Q: What does r2SCAN+rVV10 give for HfO2:Be (3.12 cat%) in the monoclinic P21/c phase with compensating V_O on 1.56% of sites (on a (001) polar-phase template at +2% epitaxial strain, in its own energetically favored orientation, one Hf31BeO63 quasirandom configuration)?
A: The volume per cation site is 34.41 Å3 and the average biaxial film stress σf (compressive negative) is 0.8 GPa.

Q: What does PBEsol on r2SCAN geometries give for an Na atom inserted into amorphous GeO2 (total charge +1, EF halfway between the band edges, sample mean over cells with the metal at each cell's lowest-energy site) (remark: not checked against measurements; a learned potential made the glass)?
A: The solution energy referenced to bulk Na is -3.21 eV and the solution energy relative to a free Na atom is -4.36 eV.

Q: What does PBEsol + Boltzmann transport give for D022 Al3Ti(112) with one adsorbed F atom per cell (A = 110 Å² per surface cell) (remark: the same calculation in r2SCAN missed its lab check on pure metals)?
A: The surface diffuseness 1 − p (0 = fully specular) is 0.844, the dρ/d(1/t) per surface in the thick-film limit, averaged over transport directions is 21.29 μΩ cm nm, the thickness-normalized surface resistivity contribution, Δρ·t per surface, thick film, [11-1] current direction is 24.53 μΩ cm nm, the thickness-normalized surface resistivity contribution, Δρ·t per surface, thick film, [1-10] current direction is 18.06 μΩ cm nm, the diffuse scattering cross section per defect is 14.3 Å² and the Δ(ρt)/nd with nd in nm⁻² (clean surface as reference) is 3.62 μΩ cm nm.

Q: What does r2SCAN+rVV10//rev-vdW-DF2 give for Cp adsorbed on W(110) (remark: the same calculation in rev-vdW-DF2 missed its lab check)?
A: The formation energy referenced to gas-phase CH4 and H2 is 3.92 eV.

Task: estimate the DD-PBE0 on HSE06 geometries result for a N_i-Sn_Si pair in Si (elemental silicon) (charge 0, spin 1/2, about Cs symmetry, nucleus: Sn with 4 Si at 2.55 to 2.64 Å, part of the defect, 3.22 Å from the atom with the most spin) (remark: sensitive to the k-mesh; the isotropic part lacks core polarization).
Answer: Fermi contact term of the ¹¹⁹Sn hyperfine interaction -598 MHz and ¹¹⁹Sn dipolar hyperfine coupling T (A∥ = a_iso + 2T) 20.4 MHz

Task: estimate the PBE0-D3(BJ)//ωB97X-D3(BJ) result for the ionizing collision of an electron with a free CClBrI2 molecule producing CClBrI + I⁺ + 2e.
Answer: thermochemical threshold at 0 K 11.89 eV

Q: What does PBEsol at r2SCAN's lattice give for a N_O-Ge_Zr pair in m-zirconium(IV) oxide (charge -1, at a 4-fold site of O, C1 symmetry, atom: the defect's N, with 1 Ge, 3 Zr and 3 O as neighbours)?
A: The Einstein wavenumber ν̃_E in the stiffest direction with the remaining atoms held fixed is 636 cm⁻¹.

Q: What does transition-state theory on HSE06-D3(BJ)//r2SCAN+rVV10 give for the reaction Ru(tmm)(CO)3 → RuC7H6O3(NH2)* (in which the surface's Si-N bond parts, with what it took from the surface in brackets; Ru(tmm)(CO)3 = tricarbonyl(trimethylenemethane)ruthenium) on amorphous Si3N4 with 4.3 NH2 and 4.3 NH per nm² (1.16 nm² cell, gas at 10 Pa) (remark: r2SCAN+rVV10 missed its lab check on sticking probabilities; its edge-sharing tetrahedra may be unusually reactive; one patch of a glass that a learned potential made; the slab has a lower form; with estimated vibrations)?
A: The log10[k(250 °C)/s⁻¹] for the adsorbed precursor state reacting is -4.8.

Task: estimate the HSE06 hybrid DFT result for an In atom (bonded to 5 O at 2.07 to 2.32 Å; 4.2 Å from the defect's centre; 0.3 Å into the amorphous InGaZnO4 from the interface) at an O vacancy with added H (charge +3; 1.8 Å into the amorphous InGaZnO4 from the interface) in a stack of a-SiO2/a-InGaZnO4 stack (remark: one small model of the interface; includes a wider rearrangement of the stack; atoms move off their sites; the passivant doesn't stay bonded at the defect).
Answer: q_IAO(In) in the ground state 1.31 e

Q: What does r2SCAN meta-GGA give for an extra O atom in amorphous Ru70Ta30 (mean over cells, without zero-point energy) (remark: not checked against measurements; a most stable site has a host atom moved to another place, and a lower one may have been missed; for H in metallic glasses such barriers are mostly above the measured ones; a learned potential made the glass)?
A: The activation energy for diffusion is 1.96 eV.

Task: estimate the HSE06 hybrid DFT result for La on Y's site in YAl3N4 [Cm] (an ordered alloy).
Answer: highest stable charge state 1 e and lowest stable charge state 0.00 e

Task: estimate the scalar-relativistic ωB97M-V result for an isolated pair of neutral Cr and Ir atoms (lowest electronic state found, classical scattering by the repulsive part of the potential, by centre-of-mass energy) (remark: not checked against measurements).
Answer: transport cross section at 100 eV 3.99 Å², transport cross section at 300 eV 2.65 Å², transport cross section at 1000 eV 1.55 Å² and transport cross section at 3000 eV 0.852 Å²

Task: estimate the harmonic transition-state theory on rev-vdW-DF2 result for c-[C(CH)CH(O)CHCCCH]* → CHCCHCCCHCHO* on Ru(10-11) (remark: this method missed its lab check on barriers).
Answer: log10 k_fwd (s⁻¹) at 200 °C 3.8, log10 k_fwd (s⁻¹) at 300 °C 5.5, log10 k_fwd (s⁻¹) at 400 °C 6.8 and log10 of the reverse rate constant in s⁻¹ at 300 °C -1.6

Q: What does r2SCAN+rVV10 give for Ta(NtBu)(NEt2)3 adsorbed on amorphous Al2O3 with 7.2 F per nm² (0.45 intact molecules per nm²) (remark: one small patch, and a learned potential made the glass; the surface is metastable, as it has a lower form; a bond of the surface opens)?
A: The q_ads (Bader, net) is 0.09 e and the adsorption-induced vacuum level shift is -1.01 eV.

Task: estimate the LAK on r2SCAN geometries result for an O atom (neighbours In at 2.06 Å (which has 6 O), In at 2.09 Å (5 O), In at 2.09 Å (5 O); 2.43 Å from the defect) at an O vacancy holding two H (charge 0; as two H on metals; the missing O was bonded to 4 In; nearest metals In at 1.8 Å, In at 2.4 Å, In at 2.5 Å, In at 3.1 Å and In at 3.7 Å) in In2O3 in the amorphous state (remark: such values missed their lab check; a learned potential made the glass; the sign means little, as η is near 1).
Answer: ¹⁷O quadrupole coupling constant (C_Q) 3.01 MHz and quadrupolar asymmetry parameter ηQ 0.96

Q: What does LDA on r2SCAN geometries give for slip by 1/3[-1-123] on (11-22) in Zr [P63/mmc] (remark: not checked against measurements)?
A: The unstable stacking fault energy γ_usf with relaxation only normal to the slip plane is 1009 mJ/m².

Task: estimate the r2SCAN+rVV10//rev-vdW-DF2 result for the reaction W(N(CH3)2)2* + H* → W(N(CH3)2)* + HN(CH3)2* on Si-terminated tetragonal WSi2(112) (remark: this method puts whole depositions too far uphill).
Answer: reaction energy at infinite separation of the adsorbed species 0.48 eV

Q: What does r2SCAN+rVV10 with HSE06 band edges give for the point defect Cr_i in ZnTe (zinc telluride) (remark: a lower state may be missing; the guest may have taken a host atom's site; spin-orbit coupling matters here, and is left out; less sure for a partly filled d or f shell)?
A: The ε(0/+1) − Ev is 1.68 eV and the Ec − ε(0/+1) is 0.64 eV.

Q: What does harmonic transition-state theory on rev-vdW-DF2 give for the reaction Ni(CH2CHCH2)2* → Ni(CH2CHCH2)* + CH2CHCH2* on Ni(111) (remark: this method missed its lab check on barriers; close to its periodic image, so may depend on the cell's size; it probably has a faster way to split; DFT didn't follow the whole path)?
A: The log10 k_fwd (s⁻¹) at 200 °C is 9.3, the log10 k_fwd (s⁻¹) at 300 °C is 10.0, the log10 k_fwd (s⁻¹) at 400 °C is 10.5, the log10 of the reverse rate coefficient in s⁻¹ per surface site at 300 °C, for unit coverages of the reacting species is 7.5 and the log₁₀ of the surface reaction probability per collision from the gas phase at 300 °C is 0.0.

Q: What does DD-PBE0 on HSE06 geometries give for the point defect S_O in InGaZnO4 (indium gallium zinc oxide) [P2/m, No. 10] (Ga and Zn ordered in rows, charge +3, spin 1/2, on the O site with 3 In and 1 Zn at a mean 2.12 Å, about C1 symmetry, nucleus: O with 1 Zn at 2.02 Å, 2 In at 2.16 to 2.20 Å and 1 S at 2.27 Å, 2.27 Å from the atom with the most spin) (remark: this charge is never the stable one)?
A: The ¹⁷O isotropic hyperfine coupling constant is -93.1 MHz, the axial component of the ¹⁷O hyperfine tensor, (A∥ − A_iso)/2 is -48.4 MHz, the nuclear quadrupole coupling constant of ¹⁷O is -4.39 MHz and the net unpaired spin inside the atomic Voronoi polyhedron is 0.300 electrons.

Task: estimate the transition-state theory on RPBE//r2SCAN+rVV10 result for the etch step (*O)2SiF2 + PF3(g) → (*O)SiF3 + *OPF2 (PF3 breaking the Si-O back bond; once the site has reacted with 1 HF) on α-cristobalite SiO2(101) with 4.9 single silanols per nm² (1.63 nm² cell) (remark: r2SCAN+rVV10 missed its lab check on barriers).
Answer: log10 of the reaction rate per free site in s⁻¹ from the gas phase at 1 Torr and 25 °C -43.5, log10 of the reaction rate per free site in s⁻¹ from the gas phase at 1 Torr and 250 °C -24.8 and log10 of the reaction rate per free site in s⁻¹ from the gas phase at 1 Torr and 600 °C -14.7

Task: estimate the PBE0-D3(BJ)//ωB97X-D3(BJ) result for gaseous InHFCl (name: chlorofluorohydridoindium) (remark: not checked against measurements).
Answer: ionisation energy (vertical) 11.45 eV, adiabatic ionization energy 10.91 eV, EA_v 0.40 eV, electron affinity (adiabatic) 1.64 eV and E(neutral) − E(anion) at the anion's equilibrium geometry 2.66 eV

Task: estimate the rev-vdW-DF2 result for cyclo[C(CH2CH3)(SiI2)CHCHCHCH] adsorbed on Ni/Si-terminated NiSi(010) (axes b < a < c) (remark: some starts fell apart, so it may be short-lived).
Answer: r(C–Si) within the adsorbate 1.93 Å and longest Si–I bond in the adsorbed species 2.70 Å

Q: What does PBEsol + dilute-defect thermodynamics give for the point defect Os_Al in Os2Al3 [I4/mmm, No. 139] (mult. 4, site sym. 4mm) (remark: not checked against measurements; uses lower magnetic states in which it wasn't relaxed)?
A: The effective formation energy at 300 °C in the stoichiometric crystal is 1.87 eV, the effective formation energy at 300 °C with 0.2 at.% excess Al is 3.23 eV and the effective formation energy at 300 °C with 0.2 at.% excess Os is 0.51 eV.

Q: What does r2SCAN meta-GGA give for an O atom (neighbours Zn at 2.01 Å (which has 4 O), In at 2.14 Å (5 O), In at 2.21 Å (6 O), In at 2.23 Å (5 O)) in amorphous In-Ga-Zn-O (In:Ga:Zn = 3:1:2) (undefected host, quenched structure no. 4) (remark: not checked against measurements; a learned potential made the glass)?
A: The O 1s binding energy shift in the initial-state approximation, relative to the O mean in the pristine film is 0.48 eV.

Task: estimate the HSE06 on r2SCAN+rVV10 geometries result for Sc-doped, O-deficient Pca2_1 ZrO2 with Sc on 6.25% of cation sites and O vacancies on 1.56% (charge-compensating) plus 1.56% (uncompensated) of the O sites (fully relaxed at zero stress, one Zr30Sc2O62 special quasirandom structure, uniform switching path that exchanges the polar and spacer layers).
Answer: calculated VBM–CBM gap (at the transition state) 2.06 eV

Task: estimate the ωB97M-V/SMD//B3LYP-D4 result for the silicon nitride wet-etch step in which water, aided by NH3, cleaves the Si-N bond of the model cluster Si(OH)3-N(SiH3)2 in aqueous solution (1 M etchant, 3 more waters treated explicitly, associative channel) (remark: this method missed its lab check; ωB97M-V's Si-N barriers are far below those from measured etch rates).
Answer: largest free energy barrier at 25 °C measured from the reactants or any preceding minimum 75.0 kJ mol⁻¹, log10 of the per-bond transition state theory rate in s⁻¹ at 25 °C in 1 M etchant -0.3 and Eyring log(k2/M⁻¹ s⁻¹) per bond at 25 °C and infinite dilution -0.3

Q: What does r2SCAN+rVV10 give for methylsilane adsorbed on amorphous HfO2 with 6.7 OH per nm² (1.19 nm² cell) (remark: one patch of a glass that a learned potential made)?
A: The dipole moment change per cell upon adsorption (positive end outward = positive) is 0.05 e Å, the zero-point energy correction to the adsorption energy is 0.04 eV and the adsorption entropy from harmonic vibrational frequencies at 250 °C and 1 bar is -140 J/(mol K).

Task: estimate the HSE06 on r2SCAN geometries result for an O atom (bonded to 3 Zn; 3.25 Å from the defect) at an O vacancy holding two H (charge 0; as two H on metals; the missing O was bonded to 4 Zn; nearest metals Zn at 1.7 Å, Zn at 1.8 Å, Zn at 2.8 Å, Zn at 2.9 Å and Zn at 3.7 Å) in amorphous Ga-Zn oxide (Ga:Zn = 1:5) (remark: such values missed their lab check; a learned potential made the glass).
Answer: ¹⁷O quadrupole coupling constant (C_Q) 4.82 MHz

Task: estimate the HSE06 on r2SCAN geometries result for an In atom (bonded to 6 O; 2.73 Å from the defect) at interstitial H (charge -1; as a hydroxyl; nearest metals In at 2.5 Å, Zn at 2.7 Å, In at 2.7 Å, In at 2.8 Å and In at 3.1 Å) in amorphous In-Ga-Zn oxide (In:Ga:Zn = 3:1:1) (remark: such values missed their lab check, which had only other elements; a learned potential made the glass; it may ionize in a larger cell; metals trap two of the electrons, and in HSE06 such forms are almost never as stable as charge +1; includes a lasting rearrangement of the glass).
Answer: nuclear quadrupole interaction constant C_Q(¹¹⁵In) -291 MHz

Task: estimate the ωB97X-D3(BJ) result for gaseous Mo(iPrCp)H2⁻ (quintet, anion of: dihydrido(isopropylcyclopentadienyl)molybdenum) (remark: a ground state's spin is unsure).
Answer: shortest Mo–C bond length (central atom to ligand) 2.476 Å, max. central atom-ligand distance d(Mo-C) 2.499 Å, Mo–H interatomic distance (central atom to ligand) 1.796 Å, θ(H–Mo–H) 100 degrees, smallest H-Mo-iPrCp angle 129 degrees and largest H-Mo-iPrCp angle 131 degrees

Task: estimate the r2SCAN+rVV10 result for the reaction Ga(CH3)3(g) → Ga(CH3)2* + CH3* (dissociative adsorption; Ga(CH3)2 goes to the P atom and CH3 to the In atom) at two bonded surface atoms (bare In and bare P) on clean InP(110) (1.47 nm² cell).
Answer: d(Ga–P) of the new bond in the product 2.31 Å and d(C–In) of the new bond in the product 2.17 Å